Simulation summary

Task: estimate the rev-vdW-DF2 result for a freestanding sheet of molybdenum rhenium sulfide (MoReS4) (space group C2/m) (2-layer stack).
Answer: cleaving energy 0.42 J/m2

Task: estimate the PBE result for neutral interstitial oxygen (O_i) in thortveitite-type magnesium diarsenate (33-atom host supercell).
Answer: calculated highest occupied to lowest unoccupied eigenvalue gap 1.241 eV